First-principles data

crystal & space group & system & functional & result \\
\hline
GaZr$_2$ & P6$_3$/mmc & - & DFT (r2SCAN) & imaginary part of the interband dielectric function at 3 eV 18; imaginary part of the interband dielectric function at 5 eV 11 \\
Ir$_2$NiSc$_3$ & P4/mmm & Mössbauer signal from 193Ir nuclei & DFT (r2SCAN) & iridium isomer shift referenced to metallic iridium 1.30 mm/s \\
Ca3Mg2Ga & Cmmm & - & DFT (r2SCAN) & width of the photon-energy range with hyperbolic dispersion 0.00 eV; mean imaginary dielectric constant ε₂ due to interband transitions at wavelengths of 800 to 2500 nm 32 \\
Sc3Pt12Al & P4/mmm & - & DFT (r2SCAN) & DOS at the Fermi level (SOC included) 0.67 per eV per atom; cohesive energy per atom with spin-orbit coupling (SOC) 5.83 eV atom⁻¹ \\
C$_2$H$_{10}$F$_4$MoN$_2$O$_2$ & P$\bar{1}$ & - & r²SCAN+U+rVV10 & mean Bader effective charge Q$_B$ of N -1.16 e; mean Bader effective charge Q$_B$ of H 0.35 e; mean Bader effective charge Q$_B$ of Mo 2.96 e; mean Bader effective charge Q$_B$ of C 0.30 e; mean Bader effective charge Q$_B$ of O -0.89 e; mean Bader effective charge Q$_B$ of F -0.73 e \\
cubic CsMgPO$_4$·6H$_2$O & - & - & r²SCAN + spin-orbit coupling & SOC-induced valence-band spin splitting 0.00 meV; magnitude of the conduction-band spin splitting 0.00 meV \\
Ga$_4$Ir$_4$Sr$_3$ & I$\bar{4}$3m & - & DFT (r2SCAN) & calculated band gap 0.00 eV \\
Au$_2$C$_2$NbTi$_3$ & P3m1 & - & DFT (r2SCAN) & mean Bader effective charge Q$_B$ of Ti 1.60 e; mean Bader effective charge Q$_B$ of Nb 1.39 e; mean Bader effective charge Q$_B$ of Au -1.09 e; mean Bader effective charge Q$_B$ of C -2.00 e \\
(C$_4$H$_6$O$_4$)(CH$_4$N$_2$S)$_2$ & P$\bar{1}$ & - & r²SCAN+rVV10 & energy above hull (E$_{hull}$) 149 meV/atom; cohesive energy of the solid 4.28 eV atom⁻¹; volumetric mass density 1.51 g/cc \\
H$_3$RbS$_2$ & P$\bar{1}$ & - & r²SCAN+rVV10 & mean Bader effective charge Q$_B$ of Rb 0.84 e; mean Bader effective charge Q$_B$ of H 0.04 e; mean Bader effective charge Q$_B$ of S -0.48 e \\
BaSm$_2$Te$_4$ & Pnma & - & r²SCAN+rVV10 & NN Sm–Te separation 3.09 angstrom; NN Ba–Te separation 3.55 angstrom \\
antiperovskite Fe3SnN & Pm-3m & - & DFT (r2SCAN) & absorption cross section per unit volume of a small sphere in water from 400 to 700 nm 14 μm²/μm³; absorption cross section per unit volume of a small sphere in water from 700 to 1350 nm 4.4 μm²/μm³ \\
YPd9In2 & P4/mmm & - & DFT (r2SCAN) & resistivity–mean free path product along the worst axis 18.4 ×10⁻¹⁶ Ω m² \\
B$_3$InO$_6$ & Ibam & - & DFT (r2SCAN) & rigidity modulus 60.8 GPa; Young's modulus E 162 GPa; Poisson ratio 0.33; volumetric mass density 4.37 g/cc; bulk modulus −V(∂P/∂V) 155 GPa; Ranganathan–Ostoja-Starzewski anisotropy index 0.93 \\
trigonal lithium potassium sulphate & - & - & DFT (r2SCAN) & mean Bader effective charge Q$_B$ of K 0.90 e; mean Bader effective charge Q$_B$ of Li 0.91 e; mean Bader effective charge Q$_B$ of S 4.09 e; mean Bader effective charge Q$_B$ of O -1.47 e \\
Ca$_2$N$_5$NpTa & Cmc2$_1$ & - & DFT (r2SCAN) & energy above hull (E$_{hull}$) 58 meV/atom; cohesive energy of the solid 5.85 eV atom⁻¹; volumetric mass density 7.24 g/cc; SOC-corrected formation energy -1.388 eV atom⁻¹ \\